First-principles data

| Crystal | System | Functional | Remark | log10 of the uptake rate on oxidised Ru over that on SiO2 at 150 °C | log10 of the uptake rate on oxidised Ru over that on SiO2 at 250 °C | log10 of the uptake rate on oxidised Ru over that on SiO2 at 350 °C |
|---|---|---|---|---|---|---|
| Ru(0001) with a disordered RuO2 skin carrying 3.8 OH/nm² (standing in for native Ru oxide) relative to amorphous SiO2 carrying 4.1 OH/nm² | initial uptake of tetrakis(dimethylamido)zirconium with no inhibitor, precursor at 10 Pa | transition-state theory on rev-vdW-DF2//r2SCAN+rVV10 (no better than guessing on published processes) | this method missed its lab check on sticking probabilities; first steps on ideal surfaces, not a film's selectivity; one patch of a glass that a learned potential made; the slab has a lower form; this approach missed its lab check on selectivity; uptake on SiO2 may be too high; uptake on oxidised Ru may be too high | 0.0 | 0.0 | 0.0 |